DFT results

Formula  Symmetry  Functional  Calculated band gap [eV]
CsNa(ClO3)2  C2/c, #15  HSE06  7.0
Sr3Fe2NbO9  P-3m1, #164  HSE06  0.0
C8H7BF4O2Si  P-1, #2  HSE06  4.5
K3ScPu2O9  P-3m1, #164  HSE06  2.4